1. NbTi3O8 (space group Immm, No. 71), V_O^0 (site 2 of 3), 36-site supercell, all Δμ = 0 relative to the elemental phases: r²SCAN (remark: doubtful) E_f 5.87 eV
2. Mg4GaSn3 (space group P4/mmm, No. 123), Ga_Sn^0 (site 1 of 2), 32-site supercell, all Δμ = 0 relative to the elemental phases: GGA-PBEsol E_f 0.06 eV
3. RbNaZnS2 (space group C2/c, No. 15), V_S^0, 30-site supercell, all Δμ = 0 relative to the elemental phases: OFR2 (remark: doubtful: it includes the strain energy of another functional's geometry) E_f 3.69 eV
4. TiTe (space group P4/nmm, No. 129), C_i^0, 32-atom host supercell, Ti-rich regime: PET-MAD-S 1.6 (machine-learned potential) (remark: doubtful: it includes the strain energy of another functional's geometry) E_f 1.76 eV
5. Mo5Ag (space group C2/m, No. 12), Ag_Mo^0 (site 3 of 3), 36-atom host supercell, Ag-rich regime: GGA-PBEsol E_f 1.19 eV
6. In4BSb5 (space group Cm, No. 8), O_i^0, 30-site supercell, all Δμ = 0 relative to the elemental phases: GGA-PBEsol E_f -2.98 eV
7. Zr5AlSn3 (space group P63/mcm, No. 193), Sn_i^0, 36-site supercell, all Δμ = 0 relative to the elemental phases: LDA (remark: doubtful: it includes the strain energy of another functional's geometry) E_f 2.52 eV
8. V2WMoS8 (space group P3m1, No. 156), v_S^0 (site 6 of 8), 36-site supercell, all Δμ = 0 relative to the elemental phases: r2SCAN+D3(BJ) E_f 3.51 eV